DFT results

Formula & Space group & Method & Result \\
\hline
Be₂MoNb₃B₂ & Pmm2, orthorhombic & DFT-r2SCAN & calculated band gap 0.00 eV \\
PdAsSe & P213 & DFT-r2SCAN & formation energy -0.38 eV per atom \\
Pt₂LaO₄ & I4₁/a, tetragonal & DFT-PBEsol & calculated band gap 0.00 eV \\
CH₃OSCl & P2₁/c, monoclinic & r²SCAN+D4 & net magnetic moment 0.00 μB per atom \\
Hf2TiN4 & Imma & DFT-r2SCAN & volume 12.4 Å³ per atom \\
La₅Na₃Sb₆ & R3, rhombohedral & r²SCAN with spin-orbit coupling & spin splitting at the valence edge in r2SCAN 6 meV; Rashba coefficient of the valence edge in r2SCAN 0.22 eV Å; share of the valence edge's spins on one axis in r2SCAN 48 %; overall share of the valence edge's spins on one axis in r2SCAN 44 %; spin splitting at the conduction edge in r2SCAN 6 meV \\
beryllium arsenide & I4₁/acd, tetragonal & diffusion Monte Carlo on cohesion (with LDA's fixed nodes) & cohesive energy by diffusion Monte Carlo 3.26 eV per atom \\
Nb₂PdTlO₈ & P1̄, triclinic & DFT-r2SCAN & density 6.97 g/cm³; energy above competing phases 120 meV/atom; cohesive energy 5.36 eV/atom \\